Crystal & System & Theory & Remark & E_a (from the adsorbed state) [eV] & E_TS (relative to separated reactants) [eV] & Effective barrier (largest energy rise from an earlier to a later state along the pathway, including desorption) [eV] \\
\hline
α-cristobalite SiO2(101) with 4.9 single silanols per nm² & etch step (*NH)Si(CH3)3 + HF(g) → *NH2 + SiF(CH3)3(g) (HF breaking the last Si-N back bond), 1.63 nm² cell & RPBE//r2SCAN+rVV10 & r2SCAN+rVV10 missed its lab check on barriers; a higher saddle may lie on the way; the saddle covers only a later part of the step & 0.62 & 0.21 & 0.62 \\